## Ir2SnB [Pmmn]
r²SCAN results
shear modulus: 84 GPa
Young's modulus: 222 GPa

## FeAl2VO6 [R3]
r²SCAN+U results
shear modulus: 105 GPa
Young's modulus: 274 GPa

## molybdenum oxydichloride [C2/m, monoclinic]
r²SCAN+rVV10 results
shear modulus: 36 GPa
Young's modulus: 87 GPa

## BaTmFe2O5 [Pmma, orthorhombic]
r²SCAN+U results
shear modulus: 63 GPa
Young's modulus: 166 GPa

## Zr3(P2S6)2S2 [C2/m, monoclinic]
r²SCAN+rVV10 results
shear modulus: 11 GPa
Young's modulus: 26 GPa

## Co3Zn [Pm-3m, cubic]
r²SCAN results
shear modulus: 64 GPa
Young's modulus: 171 GPa

## CH [P-3m1]
r²SCAN results
shear modulus: 62 GPa
Young's modulus: 144 GPa

## Li2V3O5 [P41, tetragonal]
r²SCAN+U results
shear modulus: 98 GPa
Young's modulus: 245 GPa

## AgNiPd3Se4 [P21, monoclinic]
r²SCAN results
shear modulus: 27 GPa
Young's modulus: 74 GPa

## Sc4Mn2CH [Fd-3m]
r²SCAN results
shear modulus: 37 GPa
Young's modulus: 96 GPa

## VMn5C3 [P2/m, monoclinic]
r²SCAN results
shear modulus: 101 GPa
Young's modulus: 250 GPa

## FeCoRu2As8 [P2/m, monoclinic]
r²SCAN results
shear modulus: 114 GPa
Young's modulus: 272 GPa

## Mn4Rh4C [I4/mmm, tetragonal]
r²SCAN results
shear modulus: 83 GPa
Young's modulus: 215 GPa

## epsilon-diiron nitride
r²SCAN results
shear modulus: 89 GPa
Young's modulus: 227 GPa

## Na2CoAlO4 [P2/m, monoclinic]
r²SCAN results
shear modulus: 108 GPa
Young's modulus: 263 GPa

## copper(II) arsenate [P-1, triclinic]
r²SCAN+U results
shear modulus: 42 GPa
Young's modulus: 106 GPa

## LaIrS3 [Pnma, orthorhombic]
r²SCAN+rVV10 results
shear modulus: 50 GPa
Young's modulus: 130 GPa

## Zr3O [P6322]
r²SCAN results
shear modulus: 62 GPa
Young's modulus: 162 GPa

## Mg2MnGa2V3O2(PO4)4(OH)F [Pm, monoclinic]
r²SCAN+U results
shear modulus: 41 GPa
Young's modulus: 109 GPa

## Mg7Mn5V4O16 [P-4m2, tetragonal]
r²SCAN results
shear modulus: 96 GPa
Young's modulus: 242 GPa

## CoNi [R-3m, rhombohedral]
r²SCAN results
shear modulus: 104 GPa
Young's modulus: 269 GPa
measured: CoNi (fcc, Fm-3m): shear modulus 69.6 GPa, Young's modulus 183.4 GPa (tensile test)

## Re2Ru3Os2Ir5 [Amm2, orthorhombic]
r²SCAN results
shear modulus: 223 GPa
Young's modulus: 562 GPa

## SrLaFeTiBN3 [P4/nmm, tetragonal]
PBEsol results
shear modulus: 40 GPa
Young's modulus: 110 GPa

## SrGa2GeSiO8 [P21/c, monoclinic]
r²SCAN results
shear modulus: 33 GPa
Young's modulus: 85 GPa